Formula & System & Functional & Remark & Initial-state part of the O 1s shift (relative to O bonded to C in gaseous butanal) [eV] \\
\hline
α-cristobalite SiO2(101) with 2.4 OSiMe3 and 2.4 OH per nm² & O atom (in a molecule with no bond to the surface; bonded to C; accepting an H bond from O) of intact adsorbed butanal, coverage 0.61 per nm² & r2SCAN ΔSCF on r2SCAN+rVV10 geometries & not checked against measurements; one of several forms of this termination; at best metastable, as a reacted form is lower & 0.51 \\